compound & system & method & remark & mean number of cations bound to N & mean N bond distance [Å] & average Bader charge on the nitrogen atoms [e] & shortest distance from O vacancy to N [Å] & minimum N–N separation [Å] & change in bond vectors far from the dopant atoms (mean) [Å] \\
\hline
slab model of the monoclinic HfO2 (-111) surface (P21/c, free-standing, 6 cation layers) & bare, doped with 2 N for O and 1 O vacancy per 44 Å² cell, dopants in the second cation layer & r²SCAN+rVV10 & not checked against measurements & 4 & 2.120 & -1.67 & 2.22 & 3.69 & 0.00 \\